Calculated properties

crystal	symmetry	functional	result
monoclinic CuNa2O2	C2/m	r2SCAN+U	calculated min. direct gap 1.88 eV
triclinic CuK4Sb3	P-1	DFT-HSE06	calculated min. direct gap 1.26 eV; calculated E_gap with SO coupling 1.19 eV